Calculated properties

| crystal | system | functional | remark | result |
|---|---|---|---|---|
| gaseous SnMeBr2 | name: dibromo(methyl)tin | G0W0@ωB97X-D3(BJ)//ωB97X-D3(BJ) | not checked against measurements | negative of the energy of occupied level 1 relative to vacuum, counted from the highest, degenerate levels grouped 8.7 eV; negative of the energy of occupied level 2 relative to vacuum, counted from the highest, degenerate levels grouped 10.5 eV; negative of the energy of occupied level 3 relative to vacuum, counted from the highest, degenerate levels grouped 10.7 eV; negative of the energy of occupied level 4 relative to vacuum, counted from the highest, degenerate levels grouped 10.7 eV; negative of the energy of occupied level 5 relative to vacuum, counted from the highest, degenerate levels grouped 11.0 eV; negative of the energy of occupied level 6 relative to vacuum, counted from the highest, degenerate levels grouped 11.4 eV |
| gaseous RhCp(C4H6) | name: (butadiene)(cyclopentadienyl)rhodium | G0W0@ωB97X-D3(BJ)//ωB97X-D3(BJ) | not checked against measurements | negative of the energy of occupied level 1 relative to vacuum, counted from the highest, degenerate levels grouped 7.2 eV; negative of the energy of occupied level 2 relative to vacuum, counted from the highest, degenerate levels grouped 8.2 eV; negative of the energy of occupied level 3 relative to vacuum, counted from the highest, degenerate levels grouped 8.4 eV; negative of the energy of occupied level 4 relative to vacuum, counted from the highest, degenerate levels grouped 8.8 eV; negative of the energy of occupied level 5 relative to vacuum, counted from the highest, degenerate levels grouped 10.1 eV; negative of the energy of occupied level 6 relative to vacuum, counted from the highest, degenerate levels grouped 10.5 eV |
| gaseous InEt2(hmds) | name: (bis(trimethylsilyl)amido)diethylindium (INCA-1) | G0W0@ωB97X-D3(BJ)//ωB97X-D3(BJ) | - | negative of the energy of occupied level 1 relative to vacuum, counted from the highest, degenerate levels grouped 8.2 eV |
| gaseous TaF5(PMe3) | name: pentafluoro(trimethylphosphine)tantalum | G0W0@ωB97X-D3(BJ)//ωB97X-D3(BJ) | not checked against measurements | negative of the energy of occupied level 1 relative to vacuum, counted from the highest, degenerate levels grouped 10.6 eV; negative of the energy of occupied level 2 relative to vacuum, counted from the highest, degenerate levels grouped 13.0 eV; negative of the energy of occupied level 3 relative to vacuum, counted from the highest, degenerate levels grouped 13.8 eV; negative of the energy of occupied level 4 relative to vacuum, counted from the highest, degenerate levels grouped 14.3 eV; negative of the energy of occupied level 5 relative to vacuum, counted from the highest, degenerate levels grouped 14.7 eV; negative of the energy of occupied level 6 relative to vacuum, counted from the highest, degenerate levels grouped 14.9 eV |
| gaseous W(OH)3 | name: trihydroxotungsten | G0W0@ωB97X-D3(BJ)//ωB97X-D3(BJ) | not checked against measurements; a ground state's spin is unsure | negative of the energy of occupied level 1 relative to vacuum, counted from the highest, degenerate levels grouped 7.7 eV; negative of the energy of occupied level 2 relative to vacuum, counted from the highest, degenerate levels grouped 8.8 eV; negative of the energy of occupied level 3 relative to vacuum, counted from the highest, degenerate levels grouped 11.6 eV; negative of the energy of occupied level 4 relative to vacuum, counted from the highest, degenerate levels grouped 12.0 eV; negative of the energy of occupied level 5 relative to vacuum, counted from the highest, degenerate levels grouped 12.9 eV; negative of the energy of occupied level 6 relative to vacuum, counted from the highest, degenerate levels grouped 13.3 eV |
| gaseous ReBr2 | name: rhenium dibromide | G0W0@ωB97X-D3(BJ)//ωB97X-D3(BJ) | not checked against measurements | negative of the energy of occupied level 1 relative to vacuum, counted from the highest, degenerate levels grouped 9.1 eV; negative of the energy of occupied level 2 relative to vacuum, counted from the highest, degenerate levels grouped 10.7 eV; negative of the energy of occupied level 3 relative to vacuum, counted from the highest, degenerate levels grouped 10.8 eV; negative of the energy of occupied level 4 relative to vacuum, counted from the highest, degenerate levels grouped 11.1 eV; negative of the energy of occupied level 5 relative to vacuum, counted from the highest, degenerate levels grouped 11.4 eV; negative of the energy of occupied level 6 relative to vacuum, counted from the highest, degenerate levels grouped 11.5 eV |
| gaseous Li(OH) | name: hydroxolithium | G0W0@ωB97X-D3(BJ)//ωB97X-D3(BJ) | - | negative of the energy of occupied level 1 relative to vacuum, counted from the highest, degenerate levels grouped 9.1 eV |
| gaseous HfF2(OH)2 | name: difluorodihydroxohafnium | G0W0@ωB97X-D3(BJ)//ωB97X-D3(BJ) | not checked against measurements | negative of the energy of occupied level 1 relative to vacuum, counted from the highest, degenerate levels grouped 12.5 eV; negative of the energy of occupied level 2 relative to vacuum, counted from the highest, degenerate levels grouped 12.7 eV; negative of the energy of occupied level 3 relative to vacuum, counted from the highest, degenerate levels grouped 13.0 eV; negative of the energy of occupied level 4 relative to vacuum, counted from the highest, degenerate levels grouped 14.3 eV; negative of the energy of occupied level 5 relative to vacuum, counted from the highest, degenerate levels grouped 14.8 eV; negative of the energy of occupied level 6 relative to vacuum, counted from the highest, degenerate levels grouped 14.9 eV |
| gaseous AlH2(OSiMe3) | name: dihydrido(trimethylsiloxo)aluminium | G0W0@ωB97X-D3(BJ)//ωB97X-D3(BJ) | - | negative of the energy of occupied level 1 relative to vacuum, counted from the highest, degenerate levels grouped 10.5 eV |
| gaseous MoF5Cl | name: chloropentafluoromolybdenum | G0W0@ωB97X-D3(BJ)//ωB97X-D3(BJ) | not checked against measurements | negative of the energy of occupied level 1 relative to vacuum, counted from the highest, degenerate levels grouped 13.0 eV; negative of the energy of occupied level 2 relative to vacuum, counted from the highest, degenerate levels grouped 14.2 eV; negative of the energy of occupied level 3 relative to vacuum, counted from the highest, degenerate levels grouped 15.3 eV; negative of the energy of occupied level 4 relative to vacuum, counted from the highest, degenerate levels grouped 15.9 eV; negative of the energy of occupied level 5 relative to vacuum, counted from the highest, degenerate levels grouped 16.4 eV; negative of the energy of occupied level 6 relative to vacuum, counted from the highest, degenerate levels grouped 17.4 eV |
| gaseous MoOS2 | name: oxodisulfidomolybdenum | G0W0@ωB97X-D3(BJ)//ωB97X-D3(BJ) | not checked against measurements | negative of the energy of occupied level 1 relative to vacuum, counted from the highest, degenerate levels grouped 9.3 eV; negative of the energy of occupied level 2 relative to vacuum, counted from the highest, degenerate levels grouped 10.1 eV; negative of the energy of occupied level 3 relative to vacuum, counted from the highest, degenerate levels grouped 10.3 eV; negative of the energy of occupied level 4 relative to vacuum, counted from the highest, degenerate levels grouped 10.9 eV; negative of the energy of occupied level 5 relative to vacuum, counted from the highest, degenerate levels grouped 11.9 eV; negative of the energy of occupied level 6 relative to vacuum, counted from the highest, degenerate levels grouped 12.0 eV |
| gaseous TiOI | name: iodooxotitanium | G0W0@ωB97X-D3(BJ)//ωB97X-D3(BJ) | not checked against measurements | negative of the energy of occupied level 1 relative to vacuum, counted from the highest, degenerate levels grouped 8.6 eV; negative of the energy of occupied level 2 relative to vacuum, counted from the highest, degenerate levels grouped 9.7 eV; negative of the energy of occupied level 3 relative to vacuum, counted from the highest, degenerate levels grouped 9.7 eV; negative of the energy of occupied level 4 relative to vacuum, counted from the highest, degenerate levels grouped 9.7 eV; negative of the energy of occupied level 5 relative to vacuum, counted from the highest, degenerate levels grouped 10.4 eV; negative of the energy of occupied level 6 relative to vacuum, counted from the highest, degenerate levels grouped 10.4 eV |
| gaseous Hf(iPr)(OMe)3 | name: isopropyltrimethoxohafnium | G0W0@ωB97X-D3(BJ)//ωB97X-D3(BJ) | not checked against measurements | negative of the energy of occupied level 1 relative to vacuum, counted from the highest, degenerate levels grouped 8.3 eV; negative of the energy of occupied level 2 relative to vacuum, counted from the highest, degenerate levels grouped 10.2 eV; negative of the energy of occupied level 3 relative to vacuum, counted from the highest, degenerate levels grouped 10.6 eV; negative of the energy of occupied level 4 relative to vacuum, counted from the highest, degenerate levels grouped 11.0 eV; negative of the energy of occupied level 5 relative to vacuum, counted from the highest, degenerate levels grouped 11.6 eV; negative of the energy of occupied level 6 relative to vacuum, counted from the highest, degenerate levels grouped 11.6 eV |
| gaseous InH3(NH3) | name: amminetrihydridoindium | G0W0@ωB97X-D3(BJ)//ωB97X-D3(BJ) | - | negative of the energy of occupied level 1 relative to vacuum, counted from the highest, degenerate levels grouped 9.8 eV |
| gaseous GeMe3 | name: trimethylgermanium | G0W0@ωB97X-D3(BJ)//ωB97X-D3(BJ) | not checked against measurements | negative of the energy of occupied level 1 relative to vacuum, counted from the highest, degenerate levels grouped 7.5 eV; negative of the energy of occupied level 2 relative to vacuum, counted from the highest, degenerate levels grouped 10.5 eV; negative of the energy of occupied level 3 relative to vacuum, counted from the highest, degenerate levels grouped 10.7 eV; negative of the energy of occupied level 4 relative to vacuum, counted from the highest, degenerate levels grouped 13.8 eV; negative of the energy of occupied level 5 relative to vacuum, counted from the highest, degenerate levels grouped 14.3 eV; negative of the energy of occupied level 6 relative to vacuum, counted from the highest, degenerate levels grouped 15.4 eV |
| gaseous RuBr(CO)4 | name: bromotetracarbonylruthenium | G0W0@ωB97X-D3(BJ)//ωB97X-D3(BJ) | not checked against measurements | negative of the energy of occupied level 1 relative to vacuum, counted from the highest, degenerate levels grouped 7.8 eV; negative of the energy of occupied level 2 relative to vacuum, counted from the highest, degenerate levels grouped 9.2 eV; negative of the energy of occupied level 3 relative to vacuum, counted from the highest, degenerate levels grouped 9.3 eV; negative of the energy of occupied level 4 relative to vacuum, counted from the highest, degenerate levels grouped 9.5 eV; negative of the energy of occupied level 5 relative to vacuum, counted from the highest, degenerate levels grouped 10.4 eV; negative of the energy of occupied level 6 relative to vacuum, counted from the highest, degenerate levels grouped 10.4 eV |
| gaseous AsH3 | name: arsine | G0W0@ωB97X-D3(BJ)//ωB97X-D3(BJ) | - | negative of the energy of occupied level 1 relative to vacuum, counted from the highest, degenerate levels grouped 10.4 eV; negative of the energy of occupied level 2 relative to vacuum, counted from the highest, degenerate levels grouped 13.1 eV |
| gaseous RhHCl | name: chlorohydridorhodium | G0W0@ωB97X-D3(BJ)//ωB97X-D3(BJ) | not checked against measurements | negative of the energy of occupied level 1 relative to vacuum, counted from the highest, degenerate levels grouped 9.3 eV; negative of the energy of occupied level 2 relative to vacuum, counted from the highest, degenerate levels grouped 9.3 eV; negative of the energy of occupied level 3 relative to vacuum, counted from the highest, degenerate levels grouped 9.6 eV; negative of the energy of occupied level 4 relative to vacuum, counted from the highest, degenerate levels grouped 10.1 eV; negative of the energy of occupied level 5 relative to vacuum, counted from the highest, degenerate levels grouped 10.3 eV; negative of the energy of occupied level 6 relative to vacuum, counted from the highest, degenerate levels grouped 10.7 eV |
| gaseous W(CO)5(thf) | name: pentacarbonyl(tetrahydrofuran)tungsten | G0W0@ωB97X-D3(BJ)//ωB97X-D3(BJ) | not checked against measurements | negative of the energy of occupied level 1 relative to vacuum, counted from the highest, degenerate levels grouped 7.2 eV; negative of the energy of occupied level 2 relative to vacuum, counted from the highest, degenerate levels grouped 7.7 eV; negative of the energy of occupied level 3 relative to vacuum, counted from the highest, degenerate levels grouped 11.4 eV; negative of the energy of occupied level 4 relative to vacuum, counted from the highest, degenerate levels grouped 13.0 eV; negative of the energy of occupied level 5 relative to vacuum, counted from the highest, degenerate levels grouped 13.2 eV; negative of the energy of occupied level 6 relative to vacuum, counted from the highest, degenerate levels grouped 13.4 eV |
| gaseous Mo(NCMe)2 | name: bis(acetonitrile)molybdenum | G0W0@ωB97X-D3(BJ)//ωB97X-D3(BJ) | not checked against measurements | negative of the energy of occupied level 1 relative to vacuum, counted from the highest, degenerate levels grouped 7.7 eV; negative of the energy of occupied level 2 relative to vacuum, counted from the highest, degenerate levels grouped 7.9 eV; negative of the energy of occupied level 3 relative to vacuum, counted from the highest, degenerate levels grouped 8.0 eV; negative of the energy of occupied level 4 relative to vacuum, counted from the highest, degenerate levels grouped 8.2 eV; negative of the energy of occupied level 5 relative to vacuum, counted from the highest, degenerate levels grouped 8.3 eV; negative of the energy of occupied level 6 relative to vacuum, counted from the highest, degenerate levels grouped 8.7 eV |
| gaseous TaCpCl4 | name: tetrachloro(cyclopentadienyl)tantalum | G0W0@ωB97X-D3(BJ)//ωB97X-D3(BJ) | not checked against measurements | negative of the energy of occupied level 1 relative to vacuum, counted from the highest, degenerate levels grouped 10.1 eV; negative of the energy of occupied level 2 relative to vacuum, counted from the highest, degenerate levels grouped 10.1 eV; negative of the energy of occupied level 3 relative to vacuum, counted from the highest, degenerate levels grouped 10.9 eV; negative of the energy of occupied level 4 relative to vacuum, counted from the highest, degenerate levels grouped 12.1 eV; negative of the energy of occupied level 5 relative to vacuum, counted from the highest, degenerate levels grouped 12.2 eV; negative of the energy of occupied level 6 relative to vacuum, counted from the highest, degenerate levels grouped 12.8 eV |
| gaseous GeCl2 | name: germanium dichloride | G0W0@ωB97X-D3(BJ)//ωB97X-D3(BJ) | - | negative of the energy of occupied level 1 relative to vacuum, counted from the highest, degenerate levels grouped 10.5 eV; negative of the energy of occupied level 2 relative to vacuum, counted from the highest, degenerate levels grouped 11.5 eV; negative of the energy of occupied level 3 relative to vacuum, counted from the highest, degenerate levels grouped 11.9 eV; negative of the energy of occupied level 4 relative to vacuum, counted from the highest, degenerate levels grouped 12.7 eV; negative of the energy of occupied level 5 relative to vacuum, counted from the highest, degenerate levels grouped 13.6 eV; negative of the energy of occupied level 6 relative to vacuum, counted from the highest, degenerate levels grouped 17.3 eV |
| gaseous Ga(CH2SiMe3)Cl2 | name: dichloro(trimethylsilylmethyl)gallium | G0W0@ωB97X-D3(BJ)//ωB97X-D3(BJ) | - | negative of the energy of occupied level 1 relative to vacuum, counted from the highest, degenerate levels grouped 10.4 eV |
| gaseous GeH(NH2)3 | name: triaminogermane | G0W0@ωB97X-D3(BJ)//ωB97X-D3(BJ) | - | negative of the energy of occupied level 1 relative to vacuum, counted from the highest, degenerate levels grouped 9.4 eV; negative of the energy of occupied level 2 relative to vacuum, counted from the highest, degenerate levels grouped 9.9 eV; negative of the energy of occupied level 3 relative to vacuum, counted from the highest, degenerate levels grouped 10.7 eV; negative of the energy of occupied level 4 relative to vacuum, counted from the highest, degenerate levels grouped 12.5 eV; negative of the energy of occupied level 5 relative to vacuum, counted from the highest, degenerate levels grouped 13.3 eV; negative of the energy of occupied level 6 relative to vacuum, counted from the highest, degenerate levels grouped 13.9 eV |
| gaseous ZnHBr | name: bromohydridozinc | G0W0@ωB97X-D3(BJ)//ωB97X-D3(BJ) | - | negative of the energy of occupied level 1 relative to vacuum, counted from the highest, degenerate levels grouped 10.8 eV |
| gaseous Ga(NMe2)2 | name: bis(dimethylamido)gallium | G0W0@ωB97X-D3(BJ)//ωB97X-D3(BJ) | not checked against measurements | negative of the energy of occupied level 1 relative to vacuum, counted from the highest, degenerate levels grouped 7.4 eV; negative of the energy of occupied level 2 relative to vacuum, counted from the highest, degenerate levels grouped 8.0 eV; negative of the energy of occupied level 3 relative to vacuum, counted from the highest, degenerate levels grouped 8.4 eV; negative of the energy of occupied level 4 relative to vacuum, counted from the highest, degenerate levels grouped 8.7 eV; negative of the energy of occupied level 5 relative to vacuum, counted from the highest, degenerate levels grouped 11.0 eV; negative of the energy of occupied level 6 relative to vacuum, counted from the highest, degenerate levels grouped 11.3 eV |
| gaseous Zr(CF3)(OMe)3 | name: trimethoxo(trifluoromethyl)zirconium | G0W0@ωB97X-D3(BJ)//ωB97X-D3(BJ) | not checked against measurements | negative of the energy of occupied level 1 relative to vacuum, counted from the highest, degenerate levels grouped 10.1 eV; negative of the energy of occupied level 2 relative to vacuum, counted from the highest, degenerate levels grouped 10.7 eV; negative of the energy of occupied level 3 relative to vacuum, counted from the highest, degenerate levels grouped 11.1 eV; negative of the energy of occupied level 4 relative to vacuum, counted from the highest, degenerate levels grouped 11.7 eV; negative of the energy of occupied level 5 relative to vacuum, counted from the highest, degenerate levels grouped 14.0 eV; negative of the energy of occupied level 6 relative to vacuum, counted from the highest, degenerate levels grouped 14.5 eV |
| gaseous GaCl2(NSi2H6) | name: dichloro(disilylamido)gallium | G0W0@ωB97X-D3(BJ)//ωB97X-D3(BJ) | - | negative of the energy of occupied level 1 relative to vacuum, counted from the highest, degenerate levels grouped 10.5 eV |
| gaseous Cr(acac)3 | name: tris(acetylacetonato)chromium | G0W0@ωB97X-D3(BJ)//ωB97X-D3(BJ) | not checked against measurements | negative of the energy of occupied level 1 relative to vacuum, counted from the highest, degenerate levels grouped 8.1 eV; negative of the energy of occupied level 2 relative to vacuum, counted from the highest, degenerate levels grouped 8.4 eV; negative of the energy of occupied level 3 relative to vacuum, counted from the highest, degenerate levels grouped 9.1 eV; negative of the energy of occupied level 4 relative to vacuum, counted from the highest, degenerate levels grouped 9.4 eV; negative of the energy of occupied level 5 relative to vacuum, counted from the highest, degenerate levels grouped 9.5 eV; negative of the energy of occupied level 6 relative to vacuum, counted from the highest, degenerate levels grouped 9.9 eV |
| gaseous In(OEt)3 | name: triethoxoindium | G0W0@ωB97X-D3(BJ)//ωB97X-D3(BJ) | - | negative of the energy of occupied level 1 relative to vacuum, counted from the highest, degenerate levels grouped 9.9 eV |
| gaseous Hf(GeH3)(NMe2)3 | name: tris(dimethylamido)(germyl)hafnium | G0W0@ωB97X-D3(BJ)//ωB97X-D3(BJ) | not checked against measurements | negative of the energy of occupied level 1 relative to vacuum, counted from the highest, degenerate levels grouped 8.3 eV; negative of the energy of occupied level 2 relative to vacuum, counted from the highest, degenerate levels grouped 8.6 eV; negative of the energy of occupied level 3 relative to vacuum, counted from the highest, degenerate levels grouped 8.7 eV; negative of the energy of occupied level 4 relative to vacuum, counted from the highest, degenerate levels grouped 10.9 eV; negative of the energy of occupied level 5 relative to vacuum, counted from the highest, degenerate levels grouped 11.4 eV; negative of the energy of occupied level 6 relative to vacuum, counted from the highest, degenerate levels grouped 13.2 eV |
| gaseous InCl(OH)2 | name: chlorodihydroxoindium | G0W0@ωB97X-D3(BJ)//ωB97X-D3(BJ) | - | negative of the energy of occupied level 1 relative to vacuum, counted from the highest, degenerate levels grouped 11.7 eV |